Computed values

cubic ZnS (space group F$\bar{4}$3m), S on Zn's site at the S core of the 30° Shockley partial, Burgers vector 1/6⟨112⟩, line along ⟨110⟩, glide plane (111), core structure: glide set, unreconstructed, one defect per 15.2 Å of line
functional: r²SCAN
shortest bond length of S at the dislocation core in the 0 charge state: 2.04 angstrom
Löwdin atomic charge of S at the dislocation core (defect charge state 0): 0.05 e
separation between the most favourable binding site and the centre of the dislocation core in charge state 0: 3.3 angstrom
ΔV/V (Voronoi) of its most favorable site in the clean core (q = 0): -0.4 %

cubic GaSb (space group F$\bar{4}$3m), sulfur on the antimony sublattice at the Ga-core 30° Shockley partial dislocation, Burgers vector 1/6⟨112⟩, line along ⟨110⟩, glide plane (111), core structure: glide set, with its core atoms paired along the line, one defect per 17.3 Å of line
functional: r²SCAN
nearest-neighbour distance of S in the bulk, charge state +1: 2.54 angstrom
Löwdin partial charge of S in the bulk for the +1 charge state: -0.11 e